Computed values

GaSn2 [C2/m]; DFT (r2SCAN); volume: 25 Å³/atom
V2CoGa [P4/mmm]; DFT (r2SCAN); volume: 13 Å³/atom
Nb5Rh4Zn [P4/mmm]; DFT (r2SCAN); volume: 16 Å³/atom
Rh2 Sn2 Zn3 [#194]; DFT (r2SCAN); volume: 17 Å³/atom
BaTiIrO6 [P312]; DFT (r2SCAN); volume: 15 Å³/atom
Cu1 La1 Pt2 Ti1 [#119]; DFT (r2SCAN); volume: 19 Å³/atom
Cu2 Rh1 Zr1 [#139]; DFT (r2SCAN); volume: 14 Å³/atom
C36H34N2 [#2]; r2SCAN+rVV10; volume: 9 Å³/atom
Cr1 Fr2 Se2 [#72]; r2SCAN+rVV10; volume: 37 Å³/atom
Ba3 Ga2 Sr1 [#26]; DFT (r2SCAN); volume: 40 Å³/atom
Ca1 Se8 Ti4 [#166]; DFT (r2SCAN); volume: 24 Å³/atom
Ca1 Cr1 O5 Si1 [#15]; r2SCAN+U; volume: 11 Å³/atom
N6 Np1 Pa5 [#12]; DFT (r2SCAN); volume: 15 Å³/atom
Pd2 Rh1 Y3 [#65]; DFT (r2SCAN); volume: 21 Å³/atom
K3 Te8 Th1 Y3 [#166]; r2SCAN+rVV10; volume: 37 Å³/atom
Ac1 Cs3 O6 Sb2 [#164]; r2SCAN+rVV10; volume: 24 Å³/atom